Simulation summary

Within DFT-r2SCAN, an O atom (bonded to 2 In and 1 Ga; 2.81 Å from the defect) at an O vacancy (charge +2; the missing O was bonded to 2 In and 1 Ga; nearest metals Ga at 2.1 Å, In at 2.5 Å, In at 2.5 Å, Ga at 2.6 Å and Ga at 3.3 Å) in amorphous InGaZnO<sub>4</sub> (a-InGaZnO<sub>4</sub>) (remark: not checked against measurements; a learned potential made the glass; without the cell's charged background, about 0.2 eV higher per unit of positive charge; with the core hole its sign may differ) is found to have an initial-state O 1s core-level binding energy shift relative to the O average in the defect-free film of -0.40 eV and an initial-state ΔBE(O 1s) vs. the same atom without the defect of 0.16 eV.